DFT results

[GGA-PBEsol] ordered ZnTe0.75S0.25 (P-43m), -0.8% biaxial strain in the (001) plane: volume = 25 Å³ per atom